DFT results

formula; space group; theory; result
AgBeCdInPo₄; I4̄, no. 82; r2SCAN; bulk modulus 39 GPa
Ba₂O₆PbSb; R3̄, no. 148; r2SCAN; polarised reflectance contrast ΔR at 555 nm 1 points
Ba3Ti3O6(BO3)2; P-62m; r²SCAN+rVV10 with independent particles and HSE06's gap; "Abbe number 24.4; spread in the absorption edge across light polarizations 0.33 eV; high-frequency dielectric constant ε∞ in the independent-particle approximation 4.22; maximum theoretical power conversion efficiency (PCE) of a solar absorber layer 500 nm thick 0.0 %; abs. coeff. (589 nm) 0.00 per μm"
C₂SeY₄(0001) surface; R3̄m, no. 166; r²SCAN+rVV10; work function 3.96 eV